HSE06 ΔSCF on r2SCAN+rVV10 geometries gives a surface Hf atom (bonded to 3 O and 5 F, and to N of the adsorbate; 1.6 Å below the adsorbate-free surface's top heavy atom) beside intact adsorbed Hf(NMe2)4 on fluorinated (-111) facet of m-HfO₂ (θ_F = 18.3 nm⁻²) (0.76 nm⁻² coverage) (remark: its lab check passed, but had no case like this; the surface is metastable, as it has a lower form; a bond of the surface opens; less sure for a transition metal in a compound) a ΔBE(Hf 4f7/2) vs. the substrate peak of 1.39 eV.